Calculated properties

AlAs (F-43m) with Ge replacing 1.56% of the Al atoms (3.4×10²⁰ cm⁻³), neutral dopants in a periodic supercell, undoped r2SCAN lattice parameters, without SOC; TASK on r2SCAN geometries (remark: not checked against measurements); projection of the CBM state onto Ge: 2.4 %; minority-spin CBM minus majority-spin CBM: 0.017 eV
amorphous In2O3, In atom (bonded to 6 O; 2.74 Å from the defect) at interstitial H (charge -1; as a hydroxyl; nearest metals In at 2.6 Å, In at 2.7 Å, In at 2.7 Å, In at 2.9 Å and In at 2.9 Å); HSE06 on r2SCAN geometries (remark: such values missed their lab check, which had only other elements; a learned potential made the glass; metals trap two of the electrons, and in HSE06 such forms are almost never as stable as charge +1; includes a lasting rearrangement of the glass; the sign means little, as η is near 1); ¹¹⁵In quadrupolar coupling constant C_Q: -92 MHz
rutile GeO2 (P42/mnm) with a 6.25% Sb fraction on the Ge sublattice (2.2×10²¹ cm⁻³), neutral dopants in a periodic supercell, undoped r2SCAN lattice parameters, without SOC; HSE06 on r2SCAN geometries (remark: not checked against measurements); εF − εc for rigid undoped-host bands at matched electron concentration: 1.595 eV; N(EF) of the undoped host with rigid bands filled to the same electron concentration: 2.9e+21 per eV per cm³
rutile SnO2 in #136, silicon-for-tin substitution, overall spin moment 1 μB when the defect charge is +1, 0 μB when it is 0; HSE (remark: from an extrapolated curve; such values missed their lab check); Franck–Condon energy EFC in final charge state +1, from the ground-state geometry of initial charge state 0: 1.12 eV; Huang–Rhys factor for lattice relaxation after the charge-state change 0 → +1, evaluated in charge state +1: 34
monoclinic ZrO2, chlorine-aluminum pair (Cl_O–Al_Zr), charge -1, spin 1/2, on the O site with 3 Zr at a mean 2.09 Å, about C1 symmetry, nucleus: Zr with 7 O at 2.05 to 2.31 Å, 5.65 Å from the atom with the most spin; r2SCAN on HSE06 geometries (remark: hardly checked against measurements for such a metal; the orbital term is left out, and may be large; the isotropic part lacks core polarization; in a test radical the isotropic part was over 25% off the all-electron value); Zr-91 spin-dipolar hyperfine constant A_dip (A∥ = A_iso + 2A_dip): 0.45 MHz
ordered Hf0.5Zr0.5O2 in #7, lanthanum-aluminum pair (La_Zr–Al_Hf), polar orthorhombic phase, Hf and Zr in alternate (001) planes, charge -1, spin 1/2, about C1 symmetry, nucleus: Zr with 7 O at 2.06 to 2.28 Å, 2.14 Å from the atom with the most spin; PBEsol on HSE06 geometries (remark: this charge is never the stable one); ⁹¹Zr nuclear quadrupole coupling constant (NQCC): 30.0 MHz; Voronoi atomic spin population ρ: -0.013 electrons
reaction of TaF3I2 with HI to form TaF2I3 and HF in the gas phase; transition-state theory with Eckart tunneling on ωB97M-V//ωB97X-D3(BJ) (remark: this method missed its lab check on rates); log10 per-collision reaction probability (HPL, 100 °C): -10.9; log10 per-collision reaction probability (HPL, 200 °C): -9.6; log10 per-collision reaction probability (HPL, 300 °C): -8.7; log10 per-collision reaction probability (HPL, 400 °C): -8.0
GaAl3P4 in P-43m, Ag on Al's site, an ordered alloy; r²SCAN; Q_Bader(Ag), q = +1: 0.21 e; Q_Bader(Ag), q = -2: 0.11 e
reactant-side complex (gas-phase oxidative addition, Ru(CH2CHCHCH2)(CO)2 + H2O → RuH(CH2CHCHCH2)(OH)(CO)2), singlet spin state; r2SCAN-D4//ωB97X-D3(BJ) (remark: not checked against measurements); H(298 K) − ΣH(free reactants, 298 K): -57.2 kJ mol⁻¹
diamond-cubic Ge in #227, sulfur-carbon pair (S_Ge–C_Ge), at the measured lattice, charge +1, spin 1/2, about C3v symmetry, nucleus: Ge with 4 Ge at 2.45 Å, 5.76 Å from the atom with the most spin, mean of 3 alike; r2SCAN on HSE06 geometries; Voronoi atomic spin population ρ: 0.015 electrons
Ni(PF3)2(ads) → Ni(PF3)(ads) + PF3(ads) on Ni2Al3(10-11) with Al termination; RPBE//rev-vdW-DF2 (remark: this method puts whole depositions too far uphill; an adsorbate has partly split); ΔEr (each adsorbed species calculated separately): -0.28 eV
hexagonal TaN in #189, V_Ta–P complex, lowest-energy Ta site, P with 3 N neighbours, incl. vacancy formation energy, P from PH3 with H2 as by-product, μ(Ta) from elemental Ta; RPBE on rescaled r2SCAN geometries (remark: not checked against measurements); heat of solution without zero-point correction: 4.07 eV; E_sol incl. r2SCAN ZPE: 3.91 eV
B3 AlP, interstitial nickel, neutral charge state; r²SCAN; radial distance R of the 4 nearest P atoms from Ni: 2.38 angstrom; radial distance R of the 6 nearest Al atoms from Ni: 2.74 angstrom
amorphous In-Ga mixed oxide with a molar In-to-Ga ratio of 2:1, O atom (of a hydroxyl; neighbours In at 2.18 Å (which has 6 O), Ga at 2.24 Å (6 O), In at 2.25 Å (6 O); H at 0.979 Å; 0.98 Å from the defect) at interstitial H (charge +1; as a hydroxyl; nearest metals Ga at 2.6 Å, In at 2.7 Å, In at 2.8 Å, In at 2.8 Å and Ga at 3.1 Å); HSE06 on r2SCAN geometries (remark: such values missed their lab check; a learned potential made the glass); ¹⁷O QCC (C_Q): -5.83 MHz; quadrupolar asymmetry parameter ηQ: 0.70
monoclinic CuAl in #12, vacancy-nitrogen pair (V_Cu–N_i), V_Cu on the 2a site, β = 125° setting; r²SCAN; relaxation volume in a 240-site supercell: 0.2 Å^3; separation between the defect atom and its nearest Al neighbour: 1.88 angstrom; offset of the N atom from the centre of the vacant lattice site: 1.85 angstrom; net atomic charge of the N defect atom from Bader analysis: -2.45 e
elementary step MoCl4* → MoCl3* + Cl* on tetragonal MoSi2(112) (Si termination) with CH3 pre-adsorbed at 6.5 per nm², A = 1.24 nm²; harmonic transition-state theory on rev-vdW-DF2 (remark: this method missed its lab check on clean surfaces' barriers; the layer has a lower arrangement that the search missed; the surface itself rearranges; the layer rearranges into a higher form than its reference, and a lower one may exist; may include a further rebuilding of the surface; may be too fast, as any rise to the separated fragments isn't counted); base-10 logarithm of the reaction probability per incident gas molecule at 300 °C, if not blocked by the layer: -2.5
monoclinic HfO2 in #14, silicon-barium pair (Si_Hf–Ba_Hf), lowest-energy configuration for each charge state; r²SCAN (remark: not checked against measurements); relaxation volume for q = -2, EF at the VBM: 12.6 Å^3; relaxation volume in charge state -2 with the Fermi level at the conduction band minimum: 10.9 Å^3; slope of defect formation energy vs. (001) biaxial tensile strain, charge state -2, Fermi level at VBM: -201 meV/%; first derivative of the defect formation energy with respect to tensile strain, [100] uniaxial stress, q = -2, Fermi level pinned at the top of the valence band: -165 meV/%
amorphous phase of In-Ga-Zn-O with 2:1:1 cation stoichiometry, Zn atom (neighbours O at 1.94, 2.05, 2.16 and 2.19 Å; H at 1.66 Å; nearest metal In at 3.09 Å; 1.66 Å from the defect) at an O vacancy holding one H (charge -1; as H on metal; the missing O was bonded to 1 In, 1 Ga and 1 Zn; nearest metals Ga at 1.5 Å, In at 1.8 Å, Zn at 2.1 Å, In at 3.6 Å and In at 3.6 Å); r²SCAN (remark: such values missed their lab check; a learned potential made the glass; it may ionize in a larger cell; metals trap two of the electrons, and in HSE06 such forms are almost never as stable as charge +1); ⁶⁷Zn C_Q: -27.6 MHz; quadrupolar asymmetry parameter ηQ: 0.89
4H-SiC(0001), with one OH on each top Si atom, recoil ejection of H from the surface, kick along the outward normal to the H atom, which has 1 H-O bond to the surface and is outermost, 0.98 nm² cell at 0 K; PBEsol on r2SCAN geometries (remark: not checked against measurements); unrelaxed removal energy of neutral H (all atoms fixed): 5.40 eV
amorphous In-Ga mixed oxide with a molar In-to-Ga ratio of 1:5, In atom (bonded to 5 O at 2.04 to 2.23 Å), pristine structure from quench run 5; r2SCAN with semicore states (remark: such values missed their lab check, which had only other elements; a learned potential made the glass); ¹¹⁵In quadrupolar coupling constant C_Q: 356 MHz
the reaction RhH(PF3)4* → Rh(PF3)4* + H* on Rh(111) precovered with 1.9 PF3 per nm², 1.57 nm² cell; harmonic transition-state theory on optB88-vdW//rev-vdW-DF2 (remark: the same calculation in rev-vdW-DF2 missed its lab check on clean surfaces' barriers; may be too fast, as any rise to the separated fragments isn't counted); log10 kf(200 °C) in s⁻¹: 12.0; log10 kf(300 °C) in s⁻¹: 12.2; log10 kf(400 °C) in s⁻¹: 12.4; base-10 logarithm of the reaction probability per incident gas molecule at 300 °C, if not blocked by the layer: 0.0
amorphous InGaZnO4, Ga atom (bonded to 4 O; 3.66 Å from the defect) at an O vacancy with one H 2.4 Å away (charge -1; as H on metal; the missing O was bonded to 3 In and 1 Ga; the metals nearest to the vacant site are Ga at 1.4 Å, In at 1.9 Å, In at 2.1 Å, In at 2.5 Å and Ga at 3.4 Å); LAK on r2SCAN geometries (remark: such values missed their lab check; a learned potential made the glass; it may ionize in a larger cell; metals trap two of the electrons, and in HSE06 such forms are almost never as stable as charge +1); ⁷¹Ga QCC (C_Q): 22.3 MHz
the reaction SiCl2N(C(CH3)(NCH3))(CH3)* → SiClN(C(CH3)(NCH3))(CH3)* + Cl* on Co/Si-terminated CoSi2(110); optB88-vdW//rev-vdW-DF2 (remark: not checked against measurements); ΔEr (each adsorbed species calculated separately): -0.05 eV
SiH3N(CH3)2 adsorbed on Si-terminated IrSi(011) (axes b < a < c) precovered with 2.5 CH2CHCH2 per nm², A = 1.57 nm²; rev-vdW-DF2 (remark: the layer rearranges into a higher form than its reference, and a lower one may exist; it may split as it lands); minimum bond length from adsorbed-species nitrogen to surface silicon: 2.03 angstrom; maximum C-N bond length within the adsorbate: 1.50 angstrom; internal N-Si bond length of the adsorbate: 1.83 angstrom; maximum Si-H bond length within the adsorbate: 1.50 angstrom